Simulation summary

monoclinic Cd<sub>5</sub>(BO<sub>3</sub>)<sub>3</sub>F (No. 8) was studied in r2SCAN, where its hole mass (at 12° from the normal to the bc plane) equals 4.8 m_e, its hole mass (at 12° from c) equals 14 m_e and its hole mass (along b) equals 25 m_e.
Cs2SnAsH (P21/m) was studied in r2SCAN, where its r2SCAN gap without the coupling equals 0.87 eV.
Within r2SCAN, tetragonal Pt<sub>9</sub>ZnIn<sub>2</sub> (No. 123) is found to have an electrons per atom (filled shells, In 5p) of 2.1 and a band centre from the Fermi level (filled shells, In 5p) of -4.73 eV.
monoclinic CsTlCdSe<sub>2</sub> (No. 12) was studied in r2SCAN+rVV10, where its mean Bader basin volume (Cs) equals 38.8 Å³, its mean Bader basin volume (Tl) equals 35.9 Å³, its mean Bader basin volume (Cd) equals 21.8 Å³ and its mean Bader basin volume (Se) equals 37.2 Å³.
trigonal RbNiAsBr<sub>6</sub> (No. 149) was studied in r2SCAN+U+rVV10, where its electron mass (in the ab plane) equals 18 m_e and its electron mass (along c) equals 15 m_e.
Within r2SCAN+U, rhombohedral MnSc<sub>2</sub>SnO<sub>6</sub> (No. 146) is found to have an energy above hull of 35 meV/atom, a density of 5.02 g/cm³ and a formation energy with spin-orbit coupling of -2.927 eV/atom.
Within r2SCAN, hexagonal Ta<sub>2</sub>AgAl<sub>3</sub> (No. 194) is found to have a mean Bader charge (Ta) of 0.32 e and a mean Bader charge (Ag) of -2.29 e.
monoclinic Zn<sub>2</sub>Ni<sub>3</sub>O<sub>8</sub> (No. 12) was studied in HSE06, where its computed least direct gap equals 2.34 eV and its computed band gap with spin-orbit coupling equals 2.33 eV.
Within r2SCAN, orthorhombic PaCm<sub>2</sub>O<sub>6</sub> (No. 71) is found to have a site moments (Pa) of 0.05 μB and a site moments (Cm) of 6.16 μB.
CsTlCeBr6 (P-31c) was studied in r2SCAN+rVV10 shifted to the HSE06 gap, where its refractive index at long wavelengths equals 1.88, its electronic permittivity equals 3.55, its refractive index at 589 nm equals 2.08, its birefringence at long wavelengths equals 0.081, its birefringence at 589 nm equals 0.208 and its onset of direct absorption at 1 per μm equals 2.34 eV.
CuAu5 (Cmmm) was studied in r2SCAN, where its volume equals 17 Å³/atom.
Within r2SCAN, monoclinic La<sub>2</sub>Fe<sub>3</sub>Al<sub>9</sub> (No. 15) is found to have a mean Bader charge (La) of 1.18 e, a mean Bader charge (Fe) of -1.70 e and a mean Bader charge (Al) of 0.31 e.
hexagonal Ti<sub>5</sub>VGa<sub>3</sub> (No. 193) was studied in r2SCAN, where its electrons per atom (filled shells, Ga 4p) equals 2.7 and its band centre from the Fermi level (filled shells, Ga 4p) equals -2.52 eV.
Within r2SCAN, tetragonal MnNi<sub>5</sub>Se (No. 123) is found to have an electrons per atom (filled shells, Mn 3d) of 5.7, a band centre from the Fermi level (filled shells, Mn 3d) of -2.73 eV, an electrons per atom (filled shells, Ni 3d) of 8.9, a band centre from the Fermi level (filled shells, Ni 3d) of -2.13 eV, an electrons per atom (filled shells, Se 4p) of 4.6 and a band centre from the Fermi level (filled shells, Se 4p) of -6.06 eV.
Within r2SCAN+rVV10 shifted to the HSE06 gap, monoclinic Sb<sub>2</sub>Te<sub>5</sub> (No. 12) is found to have a computed onset above band gap of 0.12 eV, an onset of direct absorption at 10 per μm of 1.57 eV, a direct absorption at 589 nm of 58 per μm and an efficiency of an ideal solar cell 0.5 μm thick by direct absorption of 18.8 %.
Within r2SCAN+rVV10, monoclinic K₂CeI₄Cl₂ (C2/m) is found to have an energy above hull of 77 meV/atom, a cohesive energy of 3.38 eV/atom, a density of 3.83 g/cm³ and a formation energy with spin-orbit coupling of -1.747 eV/atom.